DFT results

Calculations on Pb2ZnSnTe4 (P4mm) with PET-OMat-S (machine-learned potential) yield a V/N of 32.5 Å³ per atom.